Simulation summary

crystal  case  functional  remark  log10 of the equilibrium fractional coverage by the intact molecule, ignoring reactions (250 °C)
clean Ru(0001)  tricarbonyl(trimethylenemethane)ruthenium adsorbed on a full inhibitor layer of acetic acid (bound by AcOH → C2H3O2* + ½ H2; 7.6 per nm²), 1.57 nm² slab cell, gas phase at 10 Pa  transition-state theory on r2SCAN+rVV10  not checked against measurements; with estimated vibrations  -10.7
methylated amorphous SiO2 (a model of SiOCH), with 2.8 Si-CH3 and 1.4 OH per nm², carrying the product of O-H* + Ru(tmm)(CO)3 → O-Ru(CO)3(tmm·H)*  H2 adsorbed, 1.45 nm² slab cell, gas phase at 10 Pa  transition-state theory on r2SCAN+rVV10  not checked against measurements; one patch of a glass that a learned potential made; the precursor's own reaction is doubtful; the slab may have a lower form  -7.7
β-Si3N4(0001) with 6.0 OH and 6.0 NH per nm²  tricarbonyl(trimethylenemethane)ruthenium adsorbed on a full inhibitor layer of (dimethylamino)trimethylsilane (bound by SiMe3(NMe2) + H* → SiC3H9* + C2H7N; 2.0 per nm²), 1.50 nm² cell, gas at 10 Pa  transition-state theory on ωB97M-V//r2SCAN+rVV10  not checked against measurements; the slab has a lower form; with estimated vibrations  -9.8
amorphous HfO2 with 6.7 OH per nm²  dimethylbis(methylcyclopentadienyl)hafnium adsorbed on a full inhibitor layer of aniline (bound by aniline + OH* → C6H6N* + H2O; 4.2 per nm²), less one molecule per cell,, 1.19 nm² cell, gas at 10 Pa  transition-state theory on rev-vdW-DF2//r2SCAN+rVV10  not checked against measurements; one patch of a glass that a learned potential made; with estimated vibrations  -8.5
clean W(110)  tetrakis(dimethylamido)hafnium adsorbed on a full inhibitor layer of methoxytrimethylsilane (bound by SiMe3(OMe) → SiC4H11O* + ½ H2; 2.7 per nm²), 1.48 nm² slab cell, gas phase at 10 Pa  transition-state theory on optB88-vdW//r2SCAN+rVV10  not checked against measurements; with estimated vibrations  -8.4
amorphous Al$_2$O$_3$ with 7.2 OH/nm²  (dimethylamino)dimethyl(3,3,3-trifluoropropyl)silane adsorbed, 1.11 nm² slab cell, gas phase at 10 Pa  transition-state theory on r2SCAN+rVV10  not checked against measurements; one patch of a glass that a learned potential made; the slab has a lower form  -4.3
clean Mo(110)  GaCl3 adsorbed on a full inhibitor layer of (dimethylamino)trimethylsilane (bound by SiMe3(NMe2) → SiC5H14N* + ½ H2; 2.0 per nm²), 1.54 nm² slab cell, gas phase at 10 Pa  transition-state theory on r2SCAN+rVV10  not checked against measurements; with estimated vibrations  0.0